Computed values

Within r²SCAN, Sc6P2O (P2_1/c) is found to have a n(Sc 3d) per atom summed over filled states of 1.9, an EF-referenced center of mass of the occupied Sc 3d partial DOS of -1.68 eV, a n(P 3p) per atom summed over filled states of 4.0, an EF-referenced center of mass of the occupied P 3p partial DOS of -3.80 eV, a n(O 2p) per atom summed over filled states of 5.0 and an EF-referenced center of mass of the occupied O 2p partial DOS of -6.38 eV.
Hf3Nb2Sn3 (P63/mcm) was studied in r²SCAN, where its n(Hf 5d) per atom summed over filled states equals 3.1, its EF-referenced center of mass of the occupied Hf 5d partial DOS equals -2.14 eV, its n(Nb 4d) per atom summed over filled states equals 4.4, its EF-referenced center of mass of the occupied Nb 4d partial DOS equals -2.22 eV, its n(Sn 5s) per atom summed over filled states equals 1.2 and its EF-referenced center of mass of the occupied Sn 5s partial DOS equals -8.51 eV.
CsRbCo2Cl6 (C2/c) was studied in r²SCAN+U+rVV10, where its n(Cl 3p) per atom summed over filled states equals 5.7 and its centroid of the occupied Cl 3p PDOS (E_VBM = 0) equals -1.66 eV.
Within r²SCAN, Ba3Pd7Au2 (R-3m) is found to have a n(Ba 5p) per atom summed over filled states of 6.0, an EF-referenced center of mass of the occupied Ba 5p partial DOS of -13.41 eV, a n(Pd 4d) per atom summed over filled states of 9.5, an EF-referenced center of mass of the occupied Pd 4d partial DOS of -2.26 eV, a n(Au 5d) per atom summed over filled states of 9.8 and an EF-referenced center of mass of the occupied Au 5d partial DOS of -4.14 eV.
Within r²SCAN, Ru3Rh (P-6m2) is found to have a n(Ru 4d) per atom summed over filled states of 7.1, an EF-referenced center of mass of the occupied Ru 4d partial DOS of -3.33 eV, a n(Rh 4d) per atom summed over filled states of 8.1 and an EF-referenced center of mass of the occupied Rh 4d partial DOS of -3.30 eV.
AcAgMo2O8 (P-3m1) was studied in r²SCAN, where its n(Mo 4d) per atom summed over filled states equals 3.4, its centroid of the occupied Mo 4d PDOS (E_VBM = 0) equals -4.14 eV, its n(O 2p) per atom summed over filled states equals 4.7 and its centroid of the occupied O 2p PDOS (E_VBM = 0) equals -2.49 eV.
LiV3O3F7 (P1) was studied in r²SCAN+U, where its n(V 3d) per atom summed over filled states equals 2.9, its centroid of the occupied V 3d PDOS (E_VBM = 0) equals -3.89 eV, its n(O 2p) per atom summed over filled states equals 4.7, its centroid of the occupied O 2p PDOS (E_VBM = 0) equals -3.97 eV, its n(F 2p) per atom summed over filled states equals 5.6 and its centroid of the occupied F 2p PDOS (E_VBM = 0) equals -4.86 eV.
Within r²SCAN, Y4CoGa (C2/c) is found to have a n(Ga 4p) per atom summed over filled states of 2.6 and an EF-referenced center of mass of the occupied Ga 4p partial DOS of -1.51 eV.
Within r²SCAN+rVV10, K2LaUS4 (P2/m) is found to have a n(K 3p) per atom summed over filled states of 6.0, a centroid of the occupied K 3p PDOS (E_VBM = 0) of -15.08 eV, a n(La 5d) per atom summed over filled states of 1.7, a n(La 4f) per atom summed over filled states of 0.2, a centroid of the occupied La 4f PDOS (E_VBM = 0) of -3.20 eV and a n(U 6d) per atom summed over filled states of 2.0.
Within r²SCAN, Y3Ga5HfO14 (P321) is found to have a n(Hf 5d) per atom summed over filled states of 1.7, a centroid of the occupied Hf 5d PDOS (E_VBM = 0) of -2.94 eV, a n(O 2p) per atom summed over filled states of 5.0 and a centroid of the occupied O 2p PDOS (E_VBM = 0) of -1.83 eV.
Within r²SCAN+rVV10, PbPo (Fm-3m) is found to have a n(Pb 6s) per atom summed over filled states of 1.9, a centroid of the occupied Pb 6s PDOS (E_VBM = 0) of -7.83 eV, a n(Pb 6p) per atom summed over filled states of 1.9, a centroid of the occupied Pb 6p PDOS (E_VBM = 0) of -2.74 eV, a n(Po 6p) per atom summed over filled states of 4.3 and a centroid of the occupied Po 6p PDOS (E_VBM = 0) of -1.90 eV.
Ba2Zn4AlGe3 (P-4m2) was studied in r²SCAN, where its n(Ba 5p) per atom summed over filled states equals 6.0, its EF-referenced center of mass of the occupied Ba 5p partial DOS equals -13.45 eV, its n(Zn 3d) per atom summed over filled states equals 10, its EF-referenced center of mass of the occupied Zn 3d partial DOS equals -7.51 eV, its n(Al 3p) per atom summed over filled states equals 2.7 and its EF-referenced center of mass of the occupied Al 3p partial DOS equals -2.74 eV.
Within r²SCAN, Ce3Ru2Au2Si4 (Immm) is found to have a n(Ce 5d) per atom summed over filled states of 2.2, an EF-referenced center of mass of the occupied Ce 5d partial DOS of -2.64 eV, a n(Ce 4f) per atom summed over filled states of 1.1, an EF-referenced center of mass of the occupied Ce 4f partial DOS of -0.38 eV, a n(Ru 4d) per atom summed over filled states of 7.5 and an EF-referenced center of mass of the occupied Ru 4d partial DOS of -2.55 eV.
Within r²SCAN+U, FeSc2NpO8 (Cmmm) is found to have a n(Np 5f) per atom summed over filled states of 3.4, a centroid of the occupied Np 5f PDOS (E_VBM = 0) of -2.39 eV, a n(O 2p) per atom summed over filled states of 4.8 and a centroid of the occupied O 2p PDOS (E_VBM = 0) of -2.25 eV.
Sc2Rh4Pd2B (I4/mmm) was studied in r²SCAN, where its n(B 2p) per atom summed over filled states equals 2.4 and its EF-referenced center of mass of the occupied B 2p partial DOS equals -4.68 eV.
AgNiF4 (Cmmm) was studied in r²SCAN+U, where its n(Ag 4d) per atom summed over filled states equals 9.3, its EF-referenced center of mass of the occupied Ag 4d partial DOS equals -2.66 eV, its n(Ni 3d) per atom summed over filled states equals 8.1, its EF-referenced center of mass of the occupied Ni 3d partial DOS equals -2.81 eV, its n(F 2p) per atom summed over filled states equals 5.7 and its EF-referenced center of mass of the occupied F 2p partial DOS equals -3.93 eV.